Calculated properties

formula & symmetry & system & theory & remark & result \\
\hline
LaCo2GeSb & P4/nmm & on the lattice of LaAg2GeSb & r²SCAN & - & mean distance to the nearest neighbour 2.824 Å; mean distance from the Co site to its first shell of neighbours 2.702 Å \\
MoSnS2Se2 & C2/m & on the lattice of HfSnS2Se2 & r2SCAN+rVV10 & - & mean distance to the nearest neighbour 2.493 Å; mean distance from the Mo site to its 6 nearest neighbours 2.528 Å \\
MgScInSiO6 & R3 & on the lattice of MgAlInSiO6 & HSE & - & mean distance to the nearest neighbour 1.846 Å; mean distance from the Sc site to its 6 nearest neighbours 2.069 Å \\
CoNiV2Sb4 & P-3m1 & +1.5% biaxial strain in the (0001) plane, other dimensions held & r²SCAN & - & mean distance to the nearest neighbour 2.612 Å; shortest distance from Ni to its first shell of neighbours 2.594 Å; longest distance from Ni to its first shell of neighbours 2.594 Å \\
BaBiSbO6 & P312 & on the lattice of BaBiAsO6 & r²SCAN & - & mean distance to the nearest neighbour 2.061 Å; mean distance from the Sb site to its 6 nearest neighbours 1.977 Å \\
ZrTiSe6 & P-1 & on the lattice of ZrTiTe6 & r2SCAN+D3(BJ) & - & mean distance to the nearest neighbour 2.491 Å; mean distance from the Se site to its 4 nearest neighbours 2.846 Å \\
Ti3AuIn2 & P4/mmm & on the lattice of Sc3AuIn2 & r²SCAN & - & mean distance to the nearest neighbour 3.011 Å; mean distance from the Ti site to its first shell of neighbours 3.151 Å \\
La4PtSe3 & Cmmm & +1% uniaxial strain along [010], other dimensions held & r²SCAN & - & mean distance to the nearest neighbour 3.005 Å; shortest distance from Se to its first shell of neighbours 3.039 Å; longest distance from Se to its first shell of neighbours 3.162 Å \\
Sn3SbO4F3 & R3 & on the lattice of Sn3AsO4F3 & HSE & - & mean distance to the nearest neighbour 1.989 Å; mean distance from the Sb site to its 4 nearest neighbours 1.877 Å \\
WPt3 & P63/mmc & on the lattice of WRh3 & r²SCAN & - & mean distance to the nearest neighbour 2.658 Å; mean distance from the Pt site to its 12 nearest neighbours 2.717 Å \\
C2H18CdN2O12S2 & P-1 & +1.6% biaxial strain in the (001) plane, other dimensions held & HSE06+D3 & - & mean distance to the nearest neighbour 1.177 Å; shortest distance from O to its first shell of neighbours 0.979 Å; longest distance from O to its first shell of neighbours 1.482 Å \\
Nb4W2Ta3 & P-3m1 & on the lattice of Nb4W2Mo3 & r²SCAN & - & mean distance to the nearest neighbour 2.777 Å \\
Ru2Co11NiZn2 & I4/mmm & +2% biaxial strain in the (001) plane, other dimensions held & GGA-PBEsol & - & mean distance to the nearest neighbour 2.504 Å; shortest distance from Zn to its first shell of neighbours 2.524 Å; longest distance from Zn to its first shell of neighbours 2.552 Å \\
KLa2MnO5 & Immm & spins 120° spiral & GGA-PBEsol & - & mean distance to the nearest neighbour 2.229 Å \\
MoTiTe4 & P2/m & on the lattice of HfTiTe4 & r2SCAN+rVV10 & - & mean distance to the nearest neighbour 2.794 Å; mean distance from the Mo site to its 6 nearest neighbours 2.801 Å \\
Hf6VSb2 & P-62m & +3.6% shear strain between [1-100] and [0001] & r²SCAN & - & mean distance to the nearest neighbour 2.802 Å; shortest distance from V to its first shell of neighbours 2.598 Å; longest distance from V to its first shell of neighbours 2.655 Å \\
TaW2Ga & Ama2 & on the lattice of TaW2Sn & r²SCAN & - & mean distance to the nearest neighbour 2.656 Å; mean distance from the Ga site to its 12 nearest neighbours 2.889 Å \\
Sr2Pt4AgSb3 & P-4m2 & -4.5% uniaxial strain along [001], other dimensions held & r²SCAN & - & mean distance to the nearest neighbour 2.746 Å; shortest distance from Pt to its first shell of neighbours 2.519 Å; longest distance from Pt to its first shell of neighbours 2.647 Å \\
HfIrSi5 & P4/mmm & on the lattice of HfIrGa5 & r²SCAN & - & mean distance to the nearest neighbour 2.619 Å; mean distance from the Si site to its first shell of neighbours 2.849 Å \\
Mn4Fe2GeSi & P-4m2 & -3.6% biaxial strain in the (001) plane, other dimensions held & GGA-PBEsol & - & mean distance to the nearest neighbour 2.352 Å; shortest distance from Mn to its first shell of neighbours 2.344 Å; longest distance from Mn to its first shell of neighbours 2.850 Å \\
Pt2Ag5Au5 & Pmmm & +2% uniaxial strain along [010], other dimensions held & r²SCAN & - & mean distance to the nearest neighbour 2.858 Å; shortest distance from Au to its first shell of neighbours 2.817 Å; longest distance from Au to its first shell of neighbours 2.959 Å \\
InIrLi2 & I4/mmm & - & r²SCAN & doubtful & mean distance to the nearest neighbour 2.753 Å; lattice constant c 7.954 Å \\
UAu2 & Cmmm & +3% biaxial strain in the (001) plane, other dimensions held & GGA-PBEsol & - & mean distance to the nearest neighbour 2.876 Å; shortest distance from Au to its first shell of neighbours 2.852 Å; longest distance from Au to its first shell of neighbours 3.210 Å \\
SnB2ZrO6 & R-3 & on the lattice of SnB2TiO6 & r²SCAN & - & mean distance to the nearest neighbour 1.538 Å; mean distance from the Zr site to its 6 nearest neighbours 2.060 Å \\
YPd5Se & P4/mmm & on the lattice of YPd5Te & r²SCAN & - & mean distance to the nearest neighbour 2.721 Å; mean distance from the Se site to its 8 nearest neighbours 2.628 Å \\
SrCu2O3 & Cmmm & +3% uniaxial strain along [001], other dimensions held & r²SCAN & - & mean distance to the nearest neighbour 2.027 Å; shortest distance from Cu to its first shell of neighbours 1.901 Å; longest distance from Cu to its first shell of neighbours 1.967 Å \\
LaScO3 & R-3c & on the lattice of LaAlO3 & GGA-PBEsol & - & mean distance to the nearest neighbour 1.999 Å; mean distance from the Sc site to its 6 nearest neighbours 1.940 Å \\
Sc6ZrTiO2 & Cm & on the lattice of Sc6HfZrO2 & r²SCAN & - & mean distance to the nearest neighbour 2.315 Å; mean distance from the Ti site to its 12 nearest neighbours 3.249 Å \\
AgTlCoCl4 & I-4 & spins 120° spiral & GGA-PBEsol & - & mean distance to the nearest neighbour 2.395 Å \\
LaMn2Al5 & I4/mmm & on the lattice of HfMn2Al5 & r²SCAN & - & mean distance to the nearest neighbour 2.575 Å; mean distance from the La site to its 12 nearest neighbours 2.931 Å \\
D019 Ti3Al & - & +1.8% shear strain between [1-100] and [0001] & r²SCAN & - & mean distance to the nearest neighbour 2.806 Å; shortest distance from Ti to its first shell of neighbours 2.804 Å; longest distance from Ti to its first shell of neighbours 2.943 Å \\
Hg2Mg3SSe4 & R3m & +2.4% uniaxial strain along [0001], other dimensions held & HSE & - & mean distance to the nearest neighbour 2.589 Å; shortest distance from S to its first shell of neighbours 2.478 Å; longest distance from S to its first shell of neighbours 2.600 Å \\